amorphous ZrF₄ model, reaction Zr(OCH3)2* + F* + CH3OH(g) → Zr(OCH3)3* + HF(g) at a top Zr atom (originally bonded to 6 F), surface unit cell of 1.39 nm² by RPBE//r²SCAN+rVV10 (remark: not checked against measurements; a state may be metastable; one site of one small amorphous model) => reaction energy of the ligand's uptake 0.73 eV